Computed values

m-HfO2, Si-C pair (SiHf–CO), O site in a shell of 4 Hf, mean radius 2.20 Å, charge states +1 and 0 with net moments of 1 μB and 0 μB respectively by HISS + one-dimensional multiphonon theory with HSE06 coupling (remark: it has rearranged away from the named sites; one charge is never the lowest (negative U); other routes probably dominate; such values missed their lab check badly, and real capture can be far faster) => electron-capture cross section of the +1 charge state at 300 K, direct multiphonon process 3.6e-18 cm²
non-crystalline In-Ga oxide of metal composition In:Ga = 3:1, O atom (neighbours Ga at 1.98 Å (which has 5 O), Ga at 2.03 Å (5 O), In at 2.22 Å (6 O), In at 2.24 Å (6 O)), undefected host, quenched structure no. 7 by r2SCAN ΔSCF (remark: not checked against measurements; a learned potential made the glass) => O 1s binding energy relative to the average for oxygen in the defect-free film 0.17 eV
(110)-oriented niobium with a clean surface, etch step NF3(g) → 3 F (each on 3 Nb) + N (on 3 Nb) (NF3 breaking its N-F bond), lateral cell area of 1.23 nm² by r2SCAN+rVV10 (remark: not checked against measurements; no saddle was found) => E_TS − E_IS 0.00 eV
Pd2Al3 (P-3m1), interstitial N next to a vacancy of Al, vacancy on the 2d Al site, in a hole beside the vacant site by r2SCAN (remark: another form may be the real one; only metastable, as the same atoms are lower as a pair; another form has nearly the same energy) => ΔV_rel, 180-site supercell 3.4 Å³, separation between the defect atom and its nearest Al neighbour 1.87 angstrom, d(N–vac) 2.07 angstrom, Bader charge on the N point-defect atom -2.10 e
zinc-blende GaAs, vacancy-S pair (VGa–SAs), charge -1, spin 1/2, about Cs symmetry, nucleus: As with 4 Ga at 2.45 to 2.47 Å, 4.16 Å from the atom with the most spin, mean of 2 alike by HSE06 (remark: rough, as it's sensitive to the k-mesh) => eQV_zz/h at the ⁷⁵As nucleus -6.06 MHz, nuclear quadrupole coupling asymmetry η 0.75
tetragonal BaTiO3 (P4mm), Pt on Ti's site by DD-RSH-CAM (remark: the perfect host is probably unstable at 0 K; spin-orbit coupling matters here, and is left out; less sure for a partly filled d or f shell) => charge-state transition level (+1/0) referenced to the VBM 1.04 eV, charge-state transition level (+1/0) under the CBM 3.28 eV
amorphous CaMgSi2O6, reaction Mg-O + NH3 → Mg-NH2 + H-O of one molecule with one Mg-O bond, at one 2.19 Å bond picked as typical, with the attacked Mg bonded to 6 O, and the leaving O to 1 Si, 2 Mg and 1 Ca at angles of 93°, 113° and 138° to the bond by r2SCAN on r2SCAN+rVV10 geometries (remark: not checked against measurements; a learned potential made the glass; other bonds change too; the search is unsure in glasses with a metal) => ΔE(free molecule + empty glass → pre-reaction complex) -0.06 eV
alpha-Al2O3, Hf-C pair (HfAl–CO), charge -1, atom: Hf with 1 C at 1.97 Å and 5 O at 1.99 to 2.18 Å, part of the defect by HSE06 ΔSCF on r2SCAN geometries (remark: such values missed their lab check, which had only other elements; the frozen core may make Hf's shifts 10 to 20% too large) => Hf 4f BE shift referenced to the hafnium-on-aluminum defect with charge +1 -2.99 eV
conversion of H2O2 + Sn(OH)(CH3)2(OSn(OH)2(CH3)) to Sn(OH)(CH3)2(OOH) + Sn(OH)3(CH3) in water, purely implicit solvation in pure water, undissociated molecules at 1 M by LC-ωPBE-D3(BJ)/SMD//B3LYP-D4 (remark: checked against only a few measurements) => free-energy change ΔG from reactants to products at 25 °C 2.9 kJ mol⁻¹
sphalerite (ZnS), H-vacancy pair (H_i–V_S), charge -1, C2v symmetry, local vibrational mode: the 3rd highest of 3, a bend or wag of H across its bonds to Zn and Zn by HSE06 at r2SCAN's lattice (remark: the cell may be too small) => harmonic vibrational frequency (64-site supercell, single k-point) 572 cm⁻¹
zinc-blende InP (#216), Ru at the In position (RuIn), charge state +1 by PBEsol (partly with r2SCAN force constants) + T-matrix (remark: not checked against measurements; the defect's scattering is probably a little low; a charged defect's resonance can depend on the cell's size; from a small supercell, whose images affect the defect strongly) => lowest phonon resonance frequency (sharp or broad resonance) in the scattering phase shifts 2.2 THz
otherwise adsorbate-free Si(001) 2×1 surface with one Ge atom in the subsurface directly under the adsorption site, reaction SiH2Cl* → SiH2* + Cl* (decomposition of an adsorbed fragment; the group's Cl moves to a surface Si atom that is three or more bonds from its site, and its Si atom bonds to a surface Si atom that is two bonds from its site) at the two atoms of one dimer (Si-SiH2Cl and Si-Cl), 2.36 nm² slab cell by rev-vdW-DF2//r2SCAN+rVV10 (remark: not checked against measurements; a state with two lone dangling bonds may have a lower, spin-polarized form; the reference surface relaxed to a lower form) => net energy change on reaction, ΔE -0.32 eV
amorphous In-Ga-Zn oxide (In:Ga:Zn = 1:1:2), In atom (bonded to 6 O; 3.28 Å from the defect) at interstitial H (charge +1; as a hydroxyl; nearest metals Zn at 2.4 Å, In at 2.6 Å, In at 2.7 Å, Zn at 2.9 Å and Zn at 3.0 Å) by LAK on r2SCAN geometries (remark: such values missed their lab check, which had only other elements; a learned potential made the glass) => C_Q (e²qQ/h) of ¹¹⁵In -162 MHz
cleavage of the Zr–O bond of the zirconium silicate cluster model Zr(OSiH3)2(OH)-OSiH3 by OH⁻ in water, 3 additional explicit water molecules, 1 M etchant, hydrolysis by PBE0-D3(BJ)/SMD//B3LYP-D4 (remark: this method missed its lab check; the vibrations don't confirm a saddle; includes the metal's uptake of water; the metal may hold too few waters; forms with a further bridge, which can be much lower, were left out) => Gibbs free energy of activation for Zr–O bond cleavage at 25 °C relative to the separated reactants -3.6 kJ mol⁻¹
reaction MoF6(g) + 7 Si2Cl6(g) → MoSi2(s) + 21/2 SiCl4(g) + 3/2 SiF4(g) by ωB97M-V with measured sublimation enthalpies and rev-vdW-DF2's formation energy of the solid (remark: this method missed its lab check) => reaction enthalpy ΔH at T = 298 K -11.29 eV
hafnon (HfSiO4), vacancy-Ti pair (VHf–TiHf), charge state 0 by r2SCAN (remark: such values missed their lab check) => initial-state chemical shift of the oxygen 1s binding energy for one atom 1.2 Å from the centre of the defect, referenced to the perfect lattice 0.00 eV, initial-state chemical shift of the oxygen 1s binding energy for one atom 1.9 Å from the centre of the defect, referenced to the perfect lattice 1.94 eV, O 1s binding-energy shift from the defect-free crystal in the initial-state approximation (average of 2 atoms 2.6 Å from the defect center, 3rd highest shift of 3 distinct groups at that distance) 0.01 eV, initial-state O 1s core-level shift (ΔBE) from pristine bulk for one atom in the shell 2.6 Å from the defect center, ranked 2nd of the shell's 3 site classes by decreasing value 0.33 eV, initial-state O 1s core-level binding-energy shift relative to the perfect crystal (single atom 2.6 Å from the defect center, highest value among 3 inequivalent sites at that distance) 2.06 eV, initial-state chemical shift of the oxygen 1s binding energy for one atom 2.8 Å from the centre of the defect, referenced to the perfect lattice -1.30 eV
non-crystalline In-Ga oxide of metal composition In:Ga = 2:1, O atom (bonded to 2 In and 1 Ga at 1.93 to 2.15 Å), undefected host, quenched structure no. 8 by r2SCAN with semicore states (remark: such values missed their lab check; a learned potential made the glass) => ¹⁷O quadrupolar coupling constant C_Q 3.78 MHz
vapor-phase conversion of SnHCl3 and BH3 into SnH2Cl2 and BH2Cl by exchange of ligands by ωB97M-V//ωB97X-D3(BJ) => Eckart tunneling correction factor for the highest transition state at 100 °C 1, Eckart tunneling correction factor for the highest transition state at 200 °C 1, Eckart tunneling correction factor for the highest transition state at 300 °C 1, Eckart tunneling correction factor for the highest transition state at 400 °C 1
F-43m AlAs containing 3.4×10²⁰ cm⁻³ of Be_Al defects (1.56% of Al sites), periodic charge-neutral doping, pristine r2SCAN lattice constants, SOC not included by r2SCAN (remark: the same calculation in HSE06 missed its lab check) => calculated dopant-induced band-gap change ΔE_g between host-derived band edges -0.019 eV
bilayer of a-Al2O3 on top of a-InGaZnO4, O atom (bonded to 3 Al at 1.79 to 1.94 Å; 2.8 Å from the defect's centre; 4.5 Å into the amorphous Al2O3 from the interface) at an O vacancy with added N (charge -1; 2.6 Å into the amorphous Al2O3 from the interface) in a stack by PBEsol ΔSCF on HSE06 geometries (remark: atoms' shifts narrowly missed their lab check; one small model of the interface; includes a wider rearrangement of the stack) => O 1s binding energy shift with respect to the same atom without the defect 0.06 eV, initial-state contribution to the O 1s core-level shift relative to the same atom without the defect 0.11 eV, final-state component of the O 1s CLS vs. the same atom in the defect-free cell -0.05 eV
BN in the cubic F-43m structure with 6.25% of the N atoms replaced by Si (5.3×10²¹ cm⁻³), neutral dopant in a -43m configuration, repeated periodically, cell clamped at the dopant-free r2SCAN lattice, SO coupling ignored by TASK on r2SCAN geometries (remark: not checked against measurements; another form is close in energy, and other methods may prefer it; its carriers are neither clearly free nor bound; the valence band edge is ill-defined) => calculated second-lowest majority-spin in-gap impurity band, mean energy above the VBM 1.54 eV, calculated lower edge of the second-lowest majority-spin in-gap impurity band relative to the valence band maximum 1.05 eV, calculated E_top − E_VBM of the second-lowest majority-spin impurity band in the gap 2.01 eV, fractional occupancy of the second-lowest impurity band in the band gap, majority spin 100 %, second-lowest majority-spin in-gap impurity-band weight on Si 26 %, proportion of the second-lowest in-gap impurity band localised on the neighbours of Si (majority spin) 30 %
m-ZrO2, Mg-Hf pair (MgZr–HfZr), charge -1, spin 1/2, about C1 symmetry, nucleus: Zr with 7 O at 2.03 to 2.25 Å, 2.2 Å from the atom with the most spin by DD-PBE0 on HSE06 geometries (remark: this charge is never the stable one) => quadrupolar coupling constant of ⁹¹Zr 16.4 MHz, Voronoi atomic spin population ρ -0.012 electrons
oxidation of the Si–Ge linkage in the SiGe model compound Si(GeH3)(OH)F–GeH3 with AcOOH in H2O, extra explicit H2O: 3, etchant: 1 mol/L, reaction type: multistep oxidation by LC-ωPBE-D3(BJ)/SMD//B3LYP-D4 (remark: this method missed its lab check; the change with temperature is unreliable; ωB97M-V's barriers for Ge and SiGe are far above those from measured etch rates) => decadic logarithm of the Eyring–Polanyi rate per bond in s⁻¹ at 80 °C with etchant at 1 mol dm⁻³ -1.2
bixbyite In2O3 (#206), N in an interstitial position (N_i), charge +2, spin 1/2, about C1 symmetry, nucleus: O with 1 N at 1.34 Å and 2 In at 2.27 to 2.32 Å, 1.34 Å from the atom with the most spin by HSE06 => p-orbital spin population in the atom's PAW sphere 0.114 electrons